Computed values

[G0W0 with the Bethe-Salpeter equation (from r2SCAN)] Ba2TiS4 (Pnma): calculated optical band gap (G0W0-BSE) = 3.20 eV, energy of the lowest-lying direct excitonic state at the G₀W₀+BSE level = 3.20 eV, calculated binding energy of the exciton associated with the optical gap = 0.39 eV
[G0W0 with the Wannier-Mott model (from r2SCAN)] InGaTe3 (Cc, #9) (remark: with the binding by the Wannier-Mott model): calculated optical band gap (G0W0-BSE) = 1.61 eV, energy of the lowest-lying direct excitonic state at the G₀W₀+BSE level = 1.61 eV